When a Si atom (in Cl5Si2; bonded to 3 Cl and Si) of the adsorbed product of the step O-H* + Si2Cl6 → O-Si(SiCl3)Cl2* + HCl (SiCl3 = trichlorosilyl) on AlN(101̄0) with one OH on each surface Al atom and one H on each surface N atom (coverage 1.08 per nm²) is calculated with r²SCAN+rVV10 (remark: the surface is metastable, as it has a lower form; the product may have lower forms), the smallest bond length d(Si–Cl) is 2.04 Å, the maximum Si–Cl bond length is 2.05 Å, the length of the Si–Si bond is 2.35 Å and the Δz above the uppermost heavy atom of the adsorbate-free surface is 2.7 Å.

We ran r²SCAN+rVV10 on a Si atom (in Cl3Si; bonded to 3 Cl, and to O of the surface) of the adsorbed product of the step Si2Cl6 → SiCl3* + SiCl3* (SiCl3 = trichlorosilyl) on (2×2)-O/Ru(0001) (0.25 ML, hcp hollow) (coverage 0.99 per nm²) (remark: the product may have lower forms) and found that its smallest bond length d(Si–Cl) is 2.02 Å, its maximum Si–Cl bond length is 2.10 Å, its bond length between adsorbate Si and surface O is 1.56 Å and its Δz above the uppermost heavy atom of the adsorbate-free surface is 1.8 Å.